Computed values

## a free-standing (001) film of 6 cation layers cut from polar orthorhombic (Pca21) HfO2, polar axis c, with 1 × (O replaced by 2 Cl) on each face per 26 Å² cell, faces named by its polarization as cut
one-shot HSE06 on r2SCAN+rVV10 orbitals and geometries results
remark: not checked against measurements; the film left that phase as it relaxed, and what it became depends on the search; the k-mesh can miss a band edge
ionization energy at the positive polar face: 8.58 eV
ionisation energy I of the surface with negative bound charge: 8.68 eV
EA of the positively polarized surface: 3.43 eV
electron affinity of the negative polar surface: 3.54 eV
theoretical band gap (counting any surface states): 5.15 eV